Computed values

monoclinic HfO2 in P21/c, Rh on Hf's site, net spin 0 μB at charge -3 and 1 μB at charge -4, in a metastable form at charge -3 by HSE06 (remark: a lower electronic state was found; one charge is never the lowest (negative U); such energies were too low in their lab check) => optical ionization energy (vertical) for electron detrapping from charge -4 2.34 eV